DFT results

r²SCAN+rVV10 predicts that GaSi2As (I-42d) has a bulk modulus B_0 of 79 GPa.

r2SCAN predicts that Ti4NbCo5 (P4/mmm) has a bulk modulus B_0 of 166 GPa.

r2SCAN predicts that ferroelectric LiNbO₃ (R3c) has a bulk modulus B_0 of 117 GPa. Measurements on it find a bulk modulus of 115.4 GPa (single crystal, 298 K, constant E, Reuss value from measured single-crystal elastic constants).

r²SCAN+rVV10 gives Er3 Te2 Tl1 (C2/m) a bulk modulus B_0 of 61 GPa.

r²SCAN+U gives Ni1 O3 V1 (P-1) a bulk modulus B_0 of 198 GPa.

r2SCAN predicts that Co1 Fe1 Si2 (P2₁) has a bulk modulus B_0 of 234 GPa.

r²SCAN+rVV10 gives Mg4 S1 Se2 Te1 (P6₃/mmc) a bulk modulus B_0 of 66 GPa.

r2SCAN gives silver subfluoride (Ag₂F) (P-3m1) a bulk modulus B_0 of 96 GPa.

r2SCAN gives As1 In1 Te3 (P2₁/c) a bulk modulus B_0 of 17 GPa.

r2SCAN gives As1 Rh4 Zn3 (P4/mmm) a bulk modulus B_0 of 199 GPa.

r2SCAN gives Hf2 Mg1 O5 (Cmcm) a bulk modulus B_0 of 161 GPa.

r2SCAN predicts that Heusler TiMnCo2 (Fm-3m) has a bulk modulus B_0 of 168 GPa.

r²SCAN+rVV10 gives chalcopyrite LiInTe2 (I-42d) a bulk modulus B_0 of 28 GPa.

r2SCAN gives In1 Mg2 Sm3 (P-3m1) a bulk modulus B_0 of 47 GPa.

r²SCAN+U+rVV10 gives Br2 Mn1 (P-3m1) a bulk modulus B_0 of 22 GPa. When Br2 Mn1 (P-3m1) is measured, the bulk modulus is 18.7 GPa.

r2SCAN predicts that Sc3Se3S (Cm) has a bulk modulus B_0 of 63 GPa.

r2SCAN gives Ca4 Hg1 Se5 (R3m) a bulk modulus B_0 of 37 GPa.

r2SCAN predicts that As4 Th1 Y3 (Cmmm) has a bulk modulus B_0 of 88 GPa.

r2SCAN gives elpasolite Rb₂NaBiF₆ a bulk modulus B_0 of 39 GPa.

r2SCAN predicts that C3 La2 N6 (C2/m) has a bulk modulus B_0 of 89 GPa.

r2SCAN predicts that ThCr2Si2-type SrRh₂As₂ has a bulk modulus B_0 of 85 GPa.

r2SCAN predicts that Ge1 Hf1 Te3 (Pnma) has a bulk modulus B_0 of 15 GPa.

PBEsol gives Ga1 N1 a bulk modulus B_0 of 189 GPa. In the lab, Ga1 N1 (P63mc) shows a bulk modulus of 210 GPa (hexagonal, Voigt average of measured single-crystal stiffnesses).

r2SCAN gives Hf3SnO8 (P-1) a bulk modulus B_0 of 202 GPa.

r²SCAN+rVV10 predicts that 3R-TaS2 (R3m) has a bulk modulus B_0 of 54 GPa.

r2SCAN gives Mg2Pd5Sb (Pbam) a bulk modulus B_0 of 133 GPa.

r²SCAN+rVV10 gives Hf1 S1 Si1 (P4/nmm) a bulk modulus B_0 of 145 GPa.

r²SCAN+rVV10 predicts that Cl1 Gd2 Ni2 (P-6m2) has a bulk modulus B_0 of 61 GPa.

r2SCAN gives Ge1 P4 Si1 Zn2 (I-4) a bulk modulus B_0 of 89 GPa.

r2SCAN predicts that N2 O1 Ti1 Zn2 (Cmc2₁) has a bulk modulus B_0 of 131 GPa.

r2SCAN predicts that skutterudite CeRu₄As₁₂ has a bulk modulus B_0 of 137 GPa.

r²SCAN+U gives Mn1 O6 Sb1 Sr2 (I4/m) a bulk modulus B_0 of 150 GPa.